Q: What does DFT-PBEsol give for polar orthorhombic (Pca21) HfO2 with Pr on 18.8% of the cation sites and compensating vacancies on 4.69% of the O sites (stress-free, one quasi-random Hf26Pr6O61 cell) (remark: not checked against measurements; the polar phase is strongly distorted)?
A: The ε∞ (mean) is 4.99.

Task: estimate the LAK on r2SCAN geometries result for an O atom (bonded to 1 In and 2 Ga; to 1 In and 3 Ga without the defect; 2.36 Å from the defect) at an O vacancy (charge +2; the missing O was bonded to 1 In, 1 Ga and 1 Zn; nearest metals Zn at 2.3 Å, In at 2.4 Å, Ga at 2.6 Å, In at 3.0 Å and In at 3.2 Å) in amorphous multicomponent oxide with In, Ga and Zn cations in a mole ratio of 2:3:1 (remark: such values missed their lab check; a learned potential made the glass; includes a lasting rearrangement of the glass).
Answer: C_Q(¹⁷O) 5.49 MHz